Calculated properties

crystal	case	method	remark	isotropic hyperfine coupling constant of ¹⁷⁷Hf [MHz]	axial part (A∥ − A_iso)/2 of the ¹⁷⁷Hf hyperfine tensor [MHz]
monoclinic hafnium oxide	Mg_Hf-Cuᵢ, charge +2, spin 1/2, about C1 symmetry, nucleus: Hf with 7 O at 2.03 to 2.26 Å, 2.12 Å from the atom with the most spin	r2SCAN on HSE06 geometries	hardly checked against measurements for such a metal; the isotropic part lacks core polarization	-19.7	-0.50